HSE06 (relaxed in HSE06) gives interstitial hydrogen in amorphous indium gallium oxide (In:Ga = 1:5) (sample #3 (180 atoms), Fermi level at the CBM, relative to ½H₂) (remark: a learned potential made the glass; not checked against measurements) a formation energy at the most stable site (charge +1) of -1.02 eV and a formation energy at the most stable site (charge -1, counting only the hydride at -1) of 0.70 eV.
r2SCAN gives oxygen vacancy in amorphous In–Ga–Zn–O (In:Ga:Zn = 4:1:1) (sample #1 (174 atoms), Fermi level at the CBM, relative to ½O₂) (remark: a learned potential made the glass; not checked against measurements) a formation energy at the most stable site (charge 0) of 2.65 eV.
HISS gives interstitial hydrogen in amorphous In₂O₃ (sample #6 (180 atoms), Fermi level at the CBM, relative to ½H₂) (remark: a learned potential made the glass; not checked against measurements; includes a lasting rearrangement of the glass) a formation energy at the most stable site (charge -1, as a hydroxyl beside two trapped electrons) of 0.20 eV.
HSE06 predicts that oxygen vacancy in amorphous In–Ga–Zn–O (In:Ga:Zn = 1:1:4) (sample #6 (156 atoms), Fermi level at the CBM, relative to ½O₂) (remark: a learned potential made the glass; not checked against measurements) has a formation energy at the most stable site (charge +2) of 2.13 eV and a formation energy at the most stable site (charge 0) of 2.77 eV.
DD-PBE0 predicts that H_i in a-In-Ga-Zn-O (In:Ga:Zn = 2:2:1) (average over samples, Fermi energy at the conduction band bottom, with respect to ½H₂) (remark: a learned potential made the glass; not checked against measurements) has a formation energy at the most stable site (charge +1) of -0.69 eV and a formation energy at the most stable site (charge -1, counting only the hydride at -1) of 0.15 eV.
r2SCAN gives H_i in a-In-Ga-Zn-O (In:Ga:Zn = 4:2:3) (sample #1 (168 atoms), Fermi level at the CBM, relative to ½H₂) (remark: a learned potential made the glass; not checked against measurements; the trap may ionise in a larger cell) a formation energy at the most stable site (charge -1, as a hydroxyl beside two trapped electrons) of 0.93 eV.
HISS predicts that interstitial hydrogen in amorphous gallium zinc oxide (Ga:Zn = 1:5) (sample #6 (150 atoms), Fermi level at the CBM, relative to ½H₂) (remark: a learned potential made the glass; not checked against measurements) has a formation energy at the most stable site (charge -1, counting only the hydride at -1) of 0.33 eV.
DD-PBE0 predicts that H_i in a-In-Ga-Zn-O (In:Ga:Zn = 2:1:2) (average over samples, Fermi energy at the conduction band bottom, with respect to ½H₂) (remark: a learned potential made the glass; not checked against measurements) has a formation energy at the most stable site (charge +1) of -0.96 eV and a formation energy at the most stable site (charge -1, counting only the hydride at -1) of 0.48 eV.